Simulation summary

r2SCAN predicts that scandium trialuminide (Pm-3m, #221) (L1_2 structure, at 4 GPa hydrostatic pressure, shear on (111) along [11-2], other stresses relaxed, stress and strain measured from the pressurized state) (remark: not checked against measurements) has an ideal shear strength τ_max (first peak of true stress vs. strain) of 8.21 GPa and a shear strain (engineering) at peak stress of 19.8 %.
r2SCAN+rVV10 gives a shorted metal-ferroelectric-metal structure of Pca2_1 Hf0.5Zr0.5O2(001) with Mo(110) as top and bottom electrodes (8 cation planes thick, ordered alloy, epitaxially strained bcc Mo, ideally abrupt interfaces, single polar domain, polarization with cubic fluorite as zero, directed toward the top, extra H atom between bottom-counted cation planes 6 and 7, one per 79 Å², neutral) (remark: not checked against measurements) a shortest relaxed distance from the inserted H to a Zr of 2.42 Å, a shortest relaxed distance from the inserted H to a O of 0.97 Å and a shortest relaxed distance from the inserted H to a Hf of 2.64 Å.
rev-vdW-DF2 predicts that Nb on W's site beside P on Se's site in free-standing monolayer 2H-WSe2 (remark: such values missed their lab check) has a (−/2−) charge transition level above the VBM of 1.42 eV, a (−/2−) charge transition level below the CBM of 0.18 eV and a vacuum-aligned ε(-1/-2) of -3.90 eV.
r2SCAN molecular dynamics gives the recoil ejection of HfCl3 from the surface of chlorinated monoclinic HfO2(-111), with 2.3 terminal Cl and 6.9 bridging Cl per nm² (kick along the outward normal to the group HfCl3 as a whole with ligands that it shared with its neighbours, which has 4 Hf-O and 5 Cl-Hf bonds to the surface and whose Hf lies 2.16 Å below the highest atom, 1.31 nm² cell at 0 K, one trajectory after a recoil of 17.21 eV) (remark: may be off, as the trajectory didn't conserve energy well) a largest displacement of any substrate atom when the HfCl3 fragment breaks free of the surface of 2.38 Å.
harmonic transition-state theory on optB88-vdW//rev-vdW-DF2 gives the reaction Hf(NH2)Cp2Cl* → Hf(NH2)Cp2* + Cl* on Hf/N-terminated HfN(100) (remark: the same calculation in rev-vdW-DF2 missed its lab check on barriers; a lower minimum than the products' lies just after the saddle) a common logarithm of the rate constant of the back reaction in s⁻¹ per site, at 300 °C and unit coverages of 9.5.
rev-vdW-DF2 predicts that a 5-atom Sb cluster on Si(100)-(2×1):H with one H on each dimer atom (non-reacted adsorption configuration) (remark: the same calculation in r2SCAN+rVV10 missed its lab check; the flat form isn't level) has a heaped or upright minus flat-lying energy difference of -0.93 eV.
HSE06 on r2SCAN geometries gives an O atom (bonded to 3 In and 1 Zn; 3.64 Å from the defect) at interstitial H (charge -1; as H on metal; nearest metals In at 1.8 Å, In at 2.2 Å, In at 2.8 Å, Ga at 3.6 Å and In at 3.6 Å) in amorphous In-Ga-Zn oxide (In:Ga:Zn = 3:1:1) (remark: such values missed their lab check; a learned potential made the glass; the structure isn't a minimum in HSE06; usually not the lowest form at this charge; includes a lasting rearrangement of the glass) an oxygen-17 quadrupolar coupling C_Q of 4.04 MHz.
RPBE//rev-vdW-DF2 gives incoming Si atom adsorbed on Mo(110) with 11.4 Si per nm² already on the surface (supercell area of 1.75 nm²) (remark: the same calculation in rev-vdW-DF2 missed its lab check on clean surfaces) a formation energy w.r.t. SiH4(g) + H2(g) of -0.63 eV.